DFT results

formula & space group & case & theory & remark & result \\
\hline
wurtzite ZnO & P6$_3$mc & point defect N$_{\mathrm{i}}$, charge +2, spin 1/2, about Cs symmetry, nucleus: Zn with 3 O at 1.89 to 1.96 Å and 1 N at 1.97 Å, 1.97 Å from the atom with the most spin & HSE06 & this charge is never the stable one & quadrupole coupling eQVzz/h of ⁶⁷Zn 27.6 MHz; field-gradient asymmetry η 0.35; net spin on the atom (in its Voronoi cell) 0.000 electrons; net s spin on the atom (in its PAW sphere) -0.004 electrons; net p spin on the atom (in its PAW sphere) -0.006 electrons; net d spin on the atom (in its PAW sphere) 0.006 electrons \\
InGaZnO$_4$ & P2/m & point defect Co$_{\mathrm{Ga}}$, Ga and Zn ordered in rows, charge +1, spin 3/2, about Cs symmetry, nucleus: Zn with 4 O at 1.97 to 2.01 Å, 3.36 Å from the atom with the most spin, mean of 2 alike & r2SCAN on HSE06 geometries & the ground state is unsure; the sign means little, as η is near 1 & quadrupole coupling eQVzz/h of ⁶⁷Zn 9.47 MHz \\